r²SCAN gives the (11-20) surface of PrAlO3 [R-3c] (5.3 Å film) a calculated band-gap energy of 1.08 eV.
HSE predicts that IrRuMo4WTa [#25] has a calculated band-gap energy of 0.00 eV.
r²SCAN predicts that a (110)-oriented GaNi2Sc4Ge4 surface [#12] (7.6 Å film) has a calculated band-gap energy of 0.00 eV.
PBEsol+DMFT predicts that Al3Co8B [#89] has a calculated band-gap energy of 0.00 eV.
GW (G0W0@r²SCAN) gives Al2GaIn3As5P [#8] a calculated band-gap energy of 1.52 eV.
HSE gives TiNb3C2P2 [P3m1] a calculated band-gap energy of 0.00 eV.
HSE gives a (001)-oriented SrN surface [#12] (6.6 Å film) (remark: doubtful) a calculated band-gap energy of 0.24 eV.
HISS gives a (001)-oriented Ga4IrCa surface [#51] (6.9 Å film) a calculated band-gap energy of 0.00 eV.
HSE gives ordered Ta0.5Nb0.5Rh3Co3Al [#44] a calculated band-gap energy of 0.00 eV.
vdW-DF2 gives a (001)-oriented CrBr2 surface [#136] (9.4 Å film) a calculated band-gap energy of 0.00 eV.
HSE gives the (100) surface of In2BiO5 [C2/c] (10.3 Å film) (remark: doubtful: the cells may differ in a second way, such as a distortion that only some of them made, so their differences needn't come from the stated change) a calculated band-gap energy of 0.00 eV.
r²SCAN gives a (100)-oriented Ni8Co3 surface [#12] (11.3 Å film) a calculated band-gap energy of 0.00 eV.
HSE gives a (010)-oriented In2F3 surface [#12] (6.5 Å film) a calculated band-gap energy of 1.88 eV.
HSE gives the (001) surface of TiNb2Ge6 [C222] (13.5 Å film) a calculated band-gap energy of 0.00 eV.
HSE gives LaCa2SbO6 [#14] a calculated band-gap energy of 5.42 eV.
HSE gives the (100) surface of Ag3PSe4 [Pmn21] (11.8 Å film) a calculated band-gap energy of 2.12 eV.
HSE gives ordered Ba0.8Sr0.2Zn [#123] a calculated band-gap energy of 0.00 eV.
LDA gives a sheet of Pt3S2Se4 a calculated band-gap energy of 1.28 eV.
HSE gives InAgTe2 [#33] a calculated band-gap energy of 1.07 eV. Experimentally, InAgTe2 (I-42d) has a band gap of 0.99 eV (300 K, indirect, absorption).
HSE gives the (100) surface of MgHgSe2 [Pna21] (14.8 Å film) a calculated band-gap energy of 2.03 eV.
HSE gives a (010)-oriented SnMgPAs surface [#9] (4.2 Å film) a calculated band-gap energy of 2.11 eV.
HSE gives V4ZnAlC2 [Amm2] a calculated band-gap energy of 0.00 eV.
HSE predicts that a (110)-oriented Al5AgCo4 surface [#123] (4.0 Å film) has a calculated band-gap energy of 0.00 eV.
HSE gives a (110)-oriented SnFeRuZr surface [#216] (4.4 Å film) a calculated band-gap energy of 0.00 eV.
GGA-PBEsol gives the (10-10) surface of InBiO2 [P63/mmc] (8.7 Å film) a calculated band-gap energy of 0.00 eV.
HSEsol gives a (11-20)-oriented ordered MgSe0.25Te0.75 surface [#160] (11.2 Å film) a calculated band-gap energy of 3.15 eV.
HSE predicts that a (11-20)-oriented AlCu5AgPt surface [#160] (10.4 Å film) has a calculated band-gap energy of 0.00 eV.
GGA-PBEsol predicts that a (010)-oriented HgAg2SiSeTe3 surface [#8] (8.8 Å film) has a calculated band-gap energy of 1.11 eV.
HSE12s+SOC gives a thin (0001)-oriented layer of Sn3In (about 11 Å thick, with Ga for the outermost In) a calculated band-gap energy of 0.00 eV.
r²SCAN+SOC gives Sc2Se [I4/mmm] a calculated band-gap energy of 0.00 eV.
HSE predicts that the (110) surface of BaYPt2 [P4/mmm] (5.0 Å film) has a calculated band-gap energy of 0.00 eV.
HSE gives a (100)-oriented Cu8Ti surface [#139] (7.7 Å film) a calculated band-gap energy of 0.00 eV.